DFT results

DFT (LDA) gives orthorhombic CdHg3Se2Te2 in Cmm2, orthorhombic a ΔEf of -0.19 eV per atom. DFT-PBEsol gives rosiaite-type manganese antimonate a ΔEf of -1.41 eV per atom. DFT-PBEsol gives tetragonal CoRu3Sn8 in P422, tetragonal a ΔEf of -0.18 eV per atom. hybrid DFT (HSE06) gives monoclinic PbCd5Se6 in C2/m, monoclinic a ΔEf of -0.62 eV per atom. DFT (LDA) predicts that Ca3Ag2 in P-3m1 has a ΔEf of -0.24 eV per atom. MACE-MPA-0 (machine-learned potential) gives monoclinic Ga3AlBi3As in Pm, monoclinic a ΔEf of -0.04 eV per atom. hybrid DFT (HSE06) gives tetragonal aluminum monoxycarbide in I-42d, tetragonal (remark: doubtful: it includes the strain energy of another functional's geometry) a ΔEf of -1.35 eV per atom. DFT (r2SCAN) gives MgHgTeSe in Cm a ΔEf of -0.74 eV per atom. MS-B86bl predicts that orthorhombic Mo2MnVPt4 in Cmmm, orthorhombic (remark: doubtful: it includes the strain energy of another functional's geometry) has a ΔEf of -0.44 eV per atom. DFT (LDA) gives Ca2GaSn in P4/mmm a ΔEf of -0.64 eV per atom. DFT (r2SCAN) predicts that SrBa2PbTeSe3 in Pm has a ΔEf of -1.86 eV per atom. r2SCAN+D4 predicts that rhombohedral ordered In0.2Al0.8P in R3m, rhombohedral (remark: doubtful: it includes the strain energy of another functional's geometry) has a ΔEf of -0.64 eV per atom. hybrid DFT (HSE06) gives orthorhombic Ta4Nb4MnFe in Cmmm, orthorhombic a ΔEf of 0.17 eV per atom. MS1 predicts that tetragonal TaCuAl in I4mm, tetragonal has a ΔEf of -0.21 eV per atom. DFT (r2SCAN) gives rhombohedral NaAg2AlF6 in R-3, rhombohedral a ΔEf of -2.65 eV per atom. DFT (r2SCAN) gives Sc2TiGaO in P4/mmm a ΔEf of -1.54 eV per atom. DFT (r2SCAN) gives trigonal GaSiIO6 in P312, trigonal a ΔEf of -1.27 eV per atom. DFT (r2SCAN) gives MgLaPd2Si in I-4m2 a ΔEf of -0.74 eV per atom. optPBE-vdW predicts that monoclinic CuAlSeS in Pm, monoclinic has a ΔEf of -0.71 eV per atom. DFT-PBEsol gives tetragonal TiIrCu2 in P4/mmm, tetragonal a ΔEf of -0.30 eV per atom. PET-OMat-S (machine-learned potential) predicts that rhombohedral SrCu4Sb2 in R-3m, rhombohedral has a ΔEf of -0.25 eV per atom. RPA@r2SCAN predicts that rhombohedral MgAl2HfO6 in R3, rhombohedral has a ΔEf of -3.38 eV per atom. hybrid DFT (HSE06) gives tetragonal Zr8Fe3Ni in P422, tetragonal a ΔEf of 0.15 eV per atom. PET-MAD-S 1.6 (machine-learned potential) gives rhombohedral Cd7S2Te5 in R3m, rhombohedral a ΔEf of -0.61 eV per atom. hybrid DFT (HSE06) predicts that tetragonal In2B2AsSb3 in P-4m2, tetragonal has a ΔEf of 0.22 eV per atom. rVV10 gives rhombohedral Ge3Sc2SeTe5 in R3m, rhombohedral a ΔEf of -0.59 eV per atom. PET-OMAD-S (machine-learned potential) predicts that rhombohedral Ti2SiN in R-3m, rhombohedral has a ΔEf of -1.34 eV per atom. r2SCAN+D3(BJ) gives Li2SnGeTe4 in Fmm2 (remark: doubtful: it includes the strain energy of another functional's geometry) a ΔEf of -0.49 eV per atom. LAK predicts that cubic BaRaZrSnO6 in F-43m, cubic has a ΔEf of -3.09 eV per atom. hybrid DFT (HSE06) predicts that trigonal In3GaN2As2 in P3m1, trigonal (remark: doubtful: it includes the strain energy of another functional's geometry) has a ΔEf of 0.03 eV per atom. hybrid DFT (HSE06) gives orthorhombic NbTi2C2N in Amm2, orthorhombic a ΔEf of -0.59 eV per atom. hybrid DFT (HSE06) predicts that Ca2OTe in I-42d has a ΔEf of -2.25 eV per atom.